{"compound": "Ga3Al4P6Bi", "space_group": "R3m", "method": "BEEF-vdW", "average DOS within approximately ±0.4 eV of the Fermi level [states/eV per atom]": 0.102}
{"compound": "ordered Ba2Zn0.5Cd0.5", "space_group": "P2/m, No. 10", "method": "optB88-vdW", "average DOS within approximately ±0.4 eV of the Fermi level [states/eV per atom]": 1.050}
{"compound": "Hf4Si2AsPTe4", "space_group": "I-42m, No. 121", "method": "HSE06+D3(BJ)", "average DOS within approximately ±0.4 eV of the Fermi level [states/eV per atom]": 0.197, "isotropic shear modulus μ (Hill approximation) [GPa]": 55.53, "modulus of elasticity (Hill average) [GPa]": 132.7, "highest Gamma-point phonon wavenumber of the calculated cell [1/cm]": 384.6, "mixing energy relative to Hf2SiAsTe2 and Hf2SiPTe2 in the P-4m2 structure [meV/atom]": 1.501, "Poisson's ratio (Voigt–Reuss–Hill average)": 0.195}
{"compound": "Gd2In", "space_group": "P6_3/mmc, No. 194", "method": "PBEsol+U+SOC", "average DOS within approximately ±0.4 eV of the Fermi level [states/eV per atom]": 0.964, "highest spin magnetic moment among all atomic sites [μB]": 7.100, "largest orbital moment magnitude on any atom [μB]": 0.015}
{"compound": "Ti2TaAlC2", "space_group": "P3m1, No. 156", "method": "HSE03", "average DOS within approximately ±0.4 eV of the Fermi level [states/eV per atom]": 0.276}
{"compound": "ScZrNi2", "space_group": "Cmmm", "method": "DFT-LDA", "average DOS within approximately ±0.4 eV of the Fermi level [states/eV per atom]": 0.951}
{"compound": "Zr2WMo3N6", "space_group": "P312", "method": "r2SCAN+SOC", "average DOS within approximately ±0.4 eV of the Fermi level [states/eV per atom]": 0.314}
{"compound": "Nb3V2Cr", "space_group": "Cmmm, No. 65", "method": "DFT-LDA", "average DOS within approximately ±0.4 eV of the Fermi level [states/eV per atom]": 1.402}